Relaxed structures from a DFT study of In on Ga's site next to a vacancy of O in Ga2O3 (C2/m); on the Ga site with 4 O at a mean 1.84 Å and the O site with 3 Ga at a mean 1.91 Å

They can include metastable forms, forms that only their symmetry keeps from distorting, and reference structures, such as a clean host or a free molecule. Many lattices were held, and may come from another functional. Learned potentials proposed many of the starting structures, and made any amorphous part.

A supercell with the defect (67 Ga, 1 In and 101 O atoms, charge +1, net moment 1 μB), relaxed in HSE06:
169
Lattice="-3.3507 -4.5598 -11.2842 -1.3888 -12.1593 5.641 -10.8679 6.0797 -5.6454" pbc="T T T"
Ga -13.511 1.526 -15.277
O -13.065 -4.565 -13.461
O -13.067 -1.498 -13.513
O -13.051 1.535 -13.503
Ga -10.142 -3.034 -12.995
Ga -10.184 -0.016 -12.952
O -9.183 -1.52 -12.662
O -9.207 -4.563 -12.623
Ga -13.421 -2.999 -12.378
Ga -13.431 -6.079 -12.303
Ga -13.408 0.02 -12.347
O -11.511 -3.004 -11.713
O -11.522 0.002 -11.653
O -11.486 -6.081 -11.556
O -5.393 -4.557 -11.637
O -13.519 -7.558 -10.867
O -7.45 -6.079 -10.917
O -13.521 -4.601 -10.865
O -7.456 -3.048 -10.911
O -13.566 -1.529 -10.934
Ga -11.622 -7.761 -10.419
Ga -11.624 -4.399 -10.413
Ga -11.683 -10.697 -10.245
Ga -5.548 -6.076 -10.233
Ga -5.555 -3.039 -10.23
Ga -11.69 -1.459 -10.235
Ga -11.682 1.546 -10.244
O -9.806 -7.59 -9.879
O -3.635 -6.069 -9.921
O -9.807 -4.569 -9.874
O -9.779 -1.516 -9.919
O -9.774 1.519 -9.921
Ga -8.781 -9.128 -9.615
Ga -8.769 -6.079 -9.625
Ga -8.785 -3.029 -9.61
Ga -8.781 0.003 -9.626
O -12.04 -12.183 -9.085
O -12.008 -9.13 -9.114
O -5.887 -7.596 -9.08
O -5.892 -4.558 -9.077
O -12.007 -3.028 -9.107
O -5.893 -1.519 -9.079
O -12.038 0.03 -9.077
O -12.034 3.053 -9.08
O -8.314 -12.163 -7.852
O -8.302 -9.131 -7.855
O -8.333 -6.081 -7.857
O -8.323 0.001 -7.852
O -8.31 -3.026 -7.848
In -11.732 -6.076 -7.572
Ga -5.445 -13.676 -7.301
Ga -5.445 -10.638 -7.305
Ga -11.563 -9.157 -7.316
Ga -5.437 -7.593 -7.307
Ga -5.431 -4.552 -7.306
Ga -11.561 -2.998 -7.31
Ga -5.444 -1.521 -7.304
Ga -11.57 0.03 -7.303
Ga -11.569 3.054 -7.309
O -4.456 -12.158 -6.993
O -10.574 -10.668 -7.034
O -4.45 -9.12 -7.006
O -10.559 -7.666 -7.034
O -4.446 -6.075 -7.018
O -10.559 -4.49 -7.021
O -4.436 -3.03 -7.026
O -10.579 -1.484 -7.023
O -10.577 1.539 -7.016
O -10.575 4.566 -7.014
Ga -8.664 -13.675 -6.686
Ga -8.663 -10.646 -6.693
Ga -8.671 -7.609 -6.698
Ga -8.669 -4.555 -6.696
Ga -2.529 -3.032 -6.686
Ga -8.671 -1.513 -6.687
Ga -8.666 1.521 -6.702
O -6.78 -13.687 -6.002
O -6.774 -10.645 -6.004
O -12.906 -9.125 -6.017
O -6.775 -7.603 -6.014
O -6.777 -4.558 -6.018
O -6.774 -1.518 -6
O -6.776 1.517 -6.015
O -12.975 -6.074 -5.917
O -8.831 -12.164 -5.282
O -8.828 -9.13 -5.288
O -8.831 -6.084 -5.299
O -2.705 -4.558 -5.286
O -8.83 -3.03 -5.273
O -2.729 -1.537 -5.271
O -8.831 0 -5.276
O -8.828 3.041 -5.298
Ga -6.941 -12.161 -4.596
Ga -6.941 -9.126 -4.601
Ga -13.081 -7.581 -4.58
Ga -6.94 -6.091 -4.619
Ga -6.946 -3.044 -4.606
Ga -6.944 -0.011 -4.606
Ga -6.943 3.027 -4.618
O -5.019 -15.19 -4.266
O -5.023 -12.16 -4.264
O -5.019 -9.129 -4.27
O -11.168 -7.604 -4.277
O -5.027 -6.086 -4.275
O -11.158 -4.553 -4.25
O -5.042 -3.049 -4.261
O -11.152 -1.518 -4.255
O -5.038 -0.001 -4.26
O -11.151 1.518 -4.259
Ga -4.041 -13.677 -3.959
Ga -4.043 -10.642 -3.957
Ga -10.173 -9.119 -3.997
Ga -4.039 -7.603 -3.983
Ga -10.179 -6.085 -4.019
Ga -4.04 -4.565 -3.986
Ga -10.164 -3.037 -3.971
Ga -4.059 -1.528 -3.969
Ga -10.162 -0.001 -3.969
Ga -10.17 3.048 -4.006
O -7.29 -4.571 -3.461
O -7.291 1.512 -3.458
O -7.279 -10.643 -3.442
O -7.276 -7.606 -3.448
O -7.291 -1.526 -3.423
O -3.517 -13.644 -2.199
O -3.516 -10.67 -2.198
O -9.707 -9.125 -2.224
O -3.567 -7.609 -2.211
O -9.716 -6.098 -2.239
O -3.6 -4.561 -2.205
O -9.711 -3.032 -2.179
O -3.611 -1.523 -2.194
O -3.607 1.518 -2.197
Ga -6.83 -10.641 -1.67
Ga -6.815 -7.617 -1.677
Ga -6.785 -4.587 -1.717
Ga -6.817 -1.528 -1.662
O -5.838 -12.161 -1.378
O -5.82 -9.133 -1.39
O -5.824 -6.1 -1.381
O -11.964 -4.551 -1.357
O -5.855 -3.052 -1.342
Ga -10.053 -7.613 -1.076
Ga -10.066 -4.6 -1.103
Ga -3.96 -12.156 -0.983
Ga -3.912 -9.119 -1.04
Ga -3.917 -6.088 -1.048
Ga -3.924 -3.047 -1.041
Ga -3.926 0.001 -1.039
O -2.033 -9.107 -0.363
O -8.16 -7.608 -0.379
O -2.038 -6.067 -0.36
O -8.155 -4.6 -0.434
O -2.039 -3.035 -0.362
O -10.209 -6.071 0.342
O -4.114 -10.615 0.37
O -4.088 -7.594 0.362
O -4.1 -4.549 0.368
Ga -2.196 -7.599 1.05
Ga -2.206 -10.641 1.067
Ga -2.199 -4.558 1.05
O -6.427 -9.113 1.37
O -6.424 -6.082 1.361
Ga -5.445 -10.634 1.669
Ga -5.426 -7.601 1.66
O -2.569 -12.15 2.241
O -2.544 -9.116 2.211
O -2.537 -6.079 2.205
Ga -2.088 -12.155 3.999
